Simulation summary

Formula; Case; Theory; Remark; Result
GaN(10-10), with one NH2 on each top Ga and one H on each top N; "N atom (in H3N2; bonded to H and N, and to Ga of the surface; accepting an H bond from N) of the adsorbed product of the step NH2* + N2H4 → NHNH2* + NH3, coverage 1.01 per nm²"; PBEsol ΔSCF on r²SCAN+rVV10 geometries; "its lab check passed, but had no case like this; the product may have lower forms"; "binding energy Eb of the nitrogen 1s level with respect to the vacuum level of the surface without adsorbates (calibrated to one measured line) 402.86 eV; binding energy offset of the nitrogen 1s photoemission peak from the substrate's own peak 1.62 eV"
α-cristobalite SiO2(101) with 2.4 OSiMe3 and 2.4 OH per nm²; "N atom (in a molecule with no bond to the surface; bonded to 2 C and Hf; one of 4 alike) of intact adsorbed Hf(NEt2)4, coverage 0.61 per nm²"; HSE06 ΔSCF on r²SCAN+rVV10 geometries; "its lab check passed, but had no case like this; one of several forms of this termination"; binding energy Eb of the nitrogen 1s level with respect to the vacuum level of the surface without adsorbates (calibrated to one measured line) 401.85 eV